SiHF₂(a) → SiF₂(a) + H(a) on the Si-terminated (112) face of the tetragonal polymorph of WSi₂ was studied in optB88-vdW//rev-vdW-DF2 (remark: not checked against measurements), where its reaction energy E_rxn, non-interacting separate adsorbates equals -0.20 eV.

Within harmonic transition-state theory on rev-vdW-DF2, the reaction Al(Me-amd)I2* → AlI2* + Me-amd* on Al/Ni-terminated NiAl(110) (Me-amd: N,N'-dimethylacetamidinate) (remark: this method missed its lab check on barriers) is found to have a log10(k1/s⁻¹), forward step, T = 200 °C of 8.7, a log10(k1/s⁻¹), forward step, T = 300 °C of 9.4, a log10(k1/s⁻¹), forward step, T = 400 °C of 9.9, a log10 of the backward rate constant in site⁻¹ s⁻¹ at 300 °C and unit coverages of 10.9 and a log10 of the reactive sticking coefficient at 300 °C of 0.0.